Simulation summary

According to SevenNet-0+D3(BJ) (machine-learned potential), CdHfO3 (R3c) has a shear modulus (Hill average) of 69.88 GPa, a Young's modulus (Hill average) of 184.4 GPa, an elastic constant C11 of 292.3 GPa, an elastic constant C12 of 148.4 GPa, an elastic constant C13 of 120.0 GPa and an elastic constant C33 of 207.2 GPa. At the rigid-ion Morse (force field) level, the nickel zinc oxide NiZn2O3 (No. 8) (remark: not the ground state) shows a shear modulus (Hill average) of 36.63 GPa, a Young's modulus (Hill average) of 101.6 GPa, a highest zone-centre vibration of the computed cell of 663.7 cm⁻¹, a Poisson's ratio (Hill average) of 0.386, a longitudinal speed of sound in a polycrystal of 5.941 km/s and a transverse speed of sound in a polycrystal of 2.557 km/s. According to PET-OMat-S (machine-learned potential), PtMg2 (Fm-3m) has a shear modulus (Hill average) of 19.64 GPa, a Young's modulus (Hill average) of 54.14 GPa, an elastic constant C11 of 104.9 GPa, an elastic constant C12 of 58.80 GPa and an elastic constant C44 of 17.64 GPa. At the EAM (force field) level, Ta5Mo3 intermetallic (No. 155) shows a shear modulus (Hill average) of 82.13 GPa, a Young's modulus (Hill average) of 218.5 GPa, an elastic constant C11 of 320.5 GPa, an elastic constant C12 of 151.8 GPa, an elastic constant C13 of 175.1 GPa and an elastic constant C33 of 286.3 GPa. According to GGA-PBE, In2PAs (P3m1) (remark: doubtful) has a shear modulus (Hill average) of 25.66 GPa, a Young's modulus (Hill average) of 66.34 GPa, an elastic constant C11 of 89.11 GPa, an elastic constant C12 of 41.52 GPa, an elastic constant C13 of 27.62 GPa and an elastic constant C33 of 108.0 GPa. At the PET-OMat-S (machine-learned potential) level, InGa2P2Sb (No. 44) shows a shear modulus (Hill average) of 30.14 GPa, a Young's modulus (Hill average) of 76.78 GPa, a Poisson's ratio (Hill average) of 0.274, a Vickers hardness (empirical estimate) of 4.551 GPa, a longitudinal speed of sound in a polycrystal of 4.500 km/s and a transverse speed of sound in a polycrystal of 2.511 km/s. According to MACE-MPA-0 (machine-learned potential), ScCu2GaO4 (P-3m1) has a shear modulus (Hill average) of 45.51 GPa, a Young's modulus (Hill average) of 122.3 GPa, an elastic constant C11 of 184.9 GPa, an elastic constant C12 of 76.51 GPa, an elastic constant C13 of 89.39 GPa and an elastic constant C33 of 347.1 GPa. According to PET-OMat-S (machine-learned potential), ordered Ga0.5Al0.5Ru (No. 225) (keeping the GaNi2Al lattice) has a shear modulus (Hill average) of 145.5 GPa, a Young's modulus (Hill average) of 382.9 GPa, an elastic constant C11 of 482.4 GPa, an elastic constant C12 of 279.0 GPa, an elastic constant C44 of 184.9 GPa and a Poisson's ratio (Hill average) of 0.316.